PET-MAD-S 1.6 (machine-learned potential) run on RbBaI₃ (space group Pnma) finished: bulk modulus B0 = 13 GPa
DFT (PBE) run on Ga₂Al₂Sb₃As (space group Fmm2) finished: bulk modulus B0 = 51 GPa
DFT (PBEsol) run on Mo2Co2NiSi4 (space group P3m1) finished: bulk modulus B0 = 203 GPa
EAM (force field) run on FeMo₃ (space group Fm3̄m) finished: bulk modulus B0 = 206 GPa